DFT results

- GaZn₄AuOs₂ (space group #166): PBE E_f 0.26 eV/atom
- Bi₂Pt₂ZrSr (space group #160), +2.25% (0001) biaxial strain, out-of-plane dimension fixed: PBEsol ⟨d_NN⟩ 2.789 angstrom, shortest Sr–neighbor distance in the first coordination shell 3.114 angstrom, longest Sr–X distance (X = first-shell neighbor) 3.475 angstrom